Calculated properties

Crystal  Space group  Case  Theory  Remark  Result
a free-standing (110) film of 8 cation layers cut from polar orthorhombic (Pca21) HfO2  -  polar axis c, with 1 × (3 O replaced by 2 N) on each face per 36 Å² cell  one-shot HSE06 on r2SCAN+rVV10 orbitals and geometries  not checked against measurements; the k-mesh can miss a band edge  IP (average of both sides) 5.99 eV; average electron affinity (EA) of the top and bottom surfaces 1.34 eV; calculated bandgap (counting any surface states) 4.65 eV
aqueous reaction of NH3 with B(OH)2-OSi(OH)3 (a model cluster for borosilicate glass) that breaks the B–O bond  -  3 further explicit waters, etchant at 1 mol/L, associative path  ωB97M-V/C-PCM//B3LYP-D4  this method missed its lab check  ΔG of the reactant complex vs. separated reactants (25 °C) 25.0 kJ/mol; ΔG_TS1 relative to the sum of the isolated reactants (B–N bond making, T = 25 °C) 35.8 kJ/mol; free energy of intermediate 1 (adduct) at 25 °C with respect to the separated reactants 8.9 kJ/mol; Gibbs free energy of TS2 (3 H transfers) relative to the separated reactants at 25 °C 100.7 kJ/mol; G(INT2, adduct) − G(separated reactants) at 25 °C 91.0 kJ/mol; ΔG(TS3, B–O cleavage) vs. separated reactants at 25 °C 102.0 kJ/mol
clean Ru(0001) surface  -  reaction Ru(dmbd)(CO)3 → C9H9O3Ru* + H* (by C-H scission; Ru(dmbd)(CO)3 = tricarbonyl(2,3-dimethylbutadiene)ruthenium) at a full inhibitor layer of aniline (bound by aniline → C6H6N* + ½ H2; 1.9 per nm²), 1.57 nm² cell  r2SCAN+rVV10  an unconfirmed saddle; other bonds change too  reacting C-H distance at the transition state 1.46 Å; reacting H-Ru distance at the transition state 1.64 Å; reacting C-Ru distance at the transition state 2.11 Å
dehydrated a-SiO2 surface carrying free OH groups (1.4 per nm²) alongside strained, exposed Si atoms  -  N atom (bonded to 2 C and Hf; one of 2 alike) of intact adsorbed Hf(NEtMe)4, coverage 0.69 per nm²  r2SCAN+rVV10  one small patch, and a learned potential made the glass; the surface is metastable, as it has a lower form; at best metastable, as a reacted form is lower  length of the shortest nitrogen–carbon bond 1.45 Å; d_max(N–C) 1.46 Å; d_N-Hf 2.04 Å; vertical distance above the highest heavy atom of the adsorbate-free surface 2.2 Å
copper  Fm-3m, no. 225  cleavage fracture along a (111) sheet of O_i defects, 4.52 O per nm² or 1 per 4 primitive cells of the plane, neutral cell, cut between atomic planes 2.06 Å apart  DFT-r2SCAN  not checked against measurements  change in unrelaxed cleavage energy per O atom with respect to the pristine crystal -1.39 eV; maximum traction under rigid separation 15.6 GPa; peak traction change Δσ_max/σ_max,0 relative to the pure crystal -29.8 %
amorphous InGaZnO4  -  O atom (bonded to 2 In and 1 Ga at 1.85 to 2.14 Å) (the lower in coupling of 2 such), defect-free, quenched sample 4  DFT-r2SCAN  such values missed their lab check; a learned potential made the glass  C_Q(¹⁷O) -3.70 MHz; electric field gradient asymmetry parameter 0.76
Ir(211) with adsorbed IrF6  -  -  r2SCAN+rVV10//rev-vdW-DF2  the same calculation in rev-vdW-DF2 missed its lab check on binding energies; some starts fell apart, so it may be short-lived  harmonic-oscillator adsorption free energy at 10 Pa, 200 °C -2.22 eV; harmonic-oscillator adsorption free energy at 10 Pa, 300 °C -1.97 eV; harmonic-oscillator adsorption free energy at 10 Pa, 400 °C -1.72 eV
reaction Mo(CH2CHCH2)Cp(CO)2* → MoCp(CO)2* + CH2CHCH2* on Mo(110)  -  -  r2SCAN+rVV10//rev-vdW-DF2  the same calculation in rev-vdW-DF2 missed its lab check; it probably has a faster way to split; only an estimate, as no saddle converged  Ea from the adsorbed reactant 0.15 eV; ETS relative to the gas-phase reactant -5.59 eV
bare, unpassivated (10-10) AlN  -  surface Al atom (bonded to 3 N, and to N of the adsorbate; level with the adsorbate-free surface's top heavy atom; one of 2 alike) beside intact adsorbed SiH(NMe2)3, coverage 1.08 per nm²  PBEsol ΔSCF on r2SCAN+rVV10 geometries  its lab check passed, but had no case like this; at best metastable, as a reacted form is lower  Al 2p3/2 binding energy shift relative to the substrate peak 0.38 eV
cubic diamond (carbon)  -  Cr interstitial (Cr_i)  G₀W₀@r2SCAN + r2SCAN relaxation energies  a lower state may be missing; less sure for a partly filled d or f shell; an unsure finite-size correction; the host's gap may be too narrow; not converged with the cell's size; not checked against measurements  transition level ε(2+/+) measured from the VBM 0.71 eV
4H-silicon carbide  -  F–F defect pair (F_i–F_i), 4H polytype, charge -1, spin 1/2, about Cs symmetry  DFT-HSE06  this charge is never the stable one  total spin population on the C atoms 0.84 electrons; total spin population on the F atoms 0.09 electrons; total spin population on the Si atoms 0.07 electrons
amorphous hydrogenated silicon carbonitride (a-SiCN:H) containing 21 at.% hydrogen (Si46N32C26H28 model)  -  reaction Si-C + H2O → Si-OH + H-C of one molecule with one Si-C bond, at one 1.91 Å bond picked for a low product, with the attacked Si bonded to 2 N and 2 C, and the leaving C to 1 H and 3 Si at angles of 84°, 114° and 122° to the bond  r2SCAN+rVV10  this method missed its lab check on reaction energies; the glass is a bond-switching model; this glass's gap and easiest reactions may be those of defects  energy change on reaction, starting from the free gas and the gas-free glass (negative when favoured) -1.85 eV